DFT results

chromium nitride (CrN) in I4/mmm by LDA -> length of lattice vector a 2.844 angstrom, cell parameter along the c axis 4.010 angstrom
Mo₃WO₁₂ in Cm, two-dimensional structure, 2-layer stack by LDA -> reciprocal of the direction-averaged inverse hole effective mass 1.153 m_e
chromium sulfide bromide (CrSBr) in Pmmn, V_S⁰, 36 atoms/cell by r²SCAN+rVV10 -> total spin magnetic moment of the cell 38 μ_B, highest spin moment of any atom 3.098 μ_B
Sn₂Zn₄SiGeN₈ in P1 by GGA-PBEsol -> enthalpy of formation -0.32 eV per atom
In4Se3S in C2/m, sheet, 2 layers by PBE+D3(BJ) -> conduction band minimum below the vacuum level 4.56 eV
AlBaSi in P-6m2, (11-20) facet, d_slab = 4.3 Å by r²SCAN (remark: doubtful) -> electronic density of states near the Fermi level (within about 0.2 eV) 1.171 states/eV per atom
Ga₃AlCo₄ in Im-3m by PET-OMat-S (machine-learned potential) -> compression modulus 173 GPa
Zr₃HfCN₃ in Pmmm by r²SCAN -> electronic density of states near the Fermi level (within about 0.4 eV) 0.281 states/eV per atom
La2BiAlO6 in R-3 by SevenNet-0 (machine-learned potential) -> GH 32.50 GPa, Hill Young's modulus EH 89.74 GPa, largest normal-mode wavenumber at the simulation cell's Brillouin-zone center 575.3 cm^-1, Poisson's ratio (Voigt–Reuss–Hill average) 0.381, polycrystalline longitudinal sound velocity 4.874 km/s, isotropic aggregate VS 2.139 km/s
Al₂GaInN₄ in Cm, (010) facet, d_slab = 6.4 Å by GGA-PBEsol -> ionization energy 5.67 eV
NbTiCN in R3m by GGA-PBEsol -> enthalpy of formation -1.23 eV per atom
FeB-type hafnium monosilicide by RPBE -> electronic density of states near the Fermi level (within about 0.4 eV) 0.284 states/eV per atom
SnGeO₄ in Pmn2₁ by LDA -> calculated largest energy gap near the Fermi level 0.701 eV, calculated electronic gap between occupied and empty levels 0.701 eV
Li2GeO3 in Cmc21, (100) surface, 14.5 Å film by GGA-PBEsol (remark: doubtful: it includes the strain energy of another functional's geometry) -> surface energy per unit area 0.60 J m⁻²
Mg₃B₂S₆ in Pnnm by PBE0 -> calculated Eg 3.57 eV
Hg4SnGeSe8 in C2, neutral Hg-on-Se antisite (site 2 of 4), 28-atom cell by GGA-PBE -> average nearest-neighbor outward relaxation at the defect site 0.276 angstrom, largest displacement of a host atom 0.548 angstrom
Ag3In in P-6m2 by r²SCAN+SOC (remark: doubtful) -> electronic density of states near the Fermi level (within about 0.2 eV) 0.297 states/eV per atom, mean magnitude of the group velocity on the Fermi surface 9.734 10⁵ m/s
germanium disulfide (GeS₂) in P3₂21, (10-11) facet, d_slab = 8.0 Å by LDA -> ⟨dNN⟩ 2.185 angstrom, slab thickness between the outermost nuclei 6.865 angstrom, separation of the closest pair of atoms 2.050 angstrom
TaTiCN in R3m by r²SCAN -> enthalpy of formation -1.27 eV per atom
dhcp aluminum, Pb_Al (site 2 of 2), substituted fraction x = 1/36 by PBE+rVV10L (remark: doubtful: it includes the strain energy of another functional's geometry) -> substitution energy 1.57 eV
Cu₉NiPt₂ in P4/mmm by EAM (force field) -> GH 56.56 GPa, Hill Young's modulus EH 150.9 GPa, elastic tensor component C11 190.7 GPa, elastic tensor component C12 133.6 GPa, elastic tensor component C13 132.0 GPa, elastic tensor component C33 190.1 GPa
CsRbGe2Cl6 in Pm by PET-OMat-S (machine-learned potential) -> GH 2.52 GPa, Hill Young's modulus EH 6.66 GPa, largest normal-mode wavenumber at the simulation cell's Brillouin-zone center 307.9 cm^-1, mixing energy relative to RbGeCl₃ and CsGeCl₃ in the P21/m structure 1.617 meV atom⁻¹, Poisson's ratio (Voigt–Reuss–Hill average) 0.323, polycrystalline longitudinal sound velocity 1.905 km/s
Sn₂S₃Se in Cm, two-dimensional structure, 1 layer thick by HSE06@PBE (remark: doubtful) -> ionization energy 6.72 eV
antifluorite diberyllium boride, (311) facet, d_slab = 11.0 Å by PBEsol+D3(BJ) (remark: doubtful: it includes the strain energy of another functional's geometry) -> surface energy per unit area 3.72 J m⁻²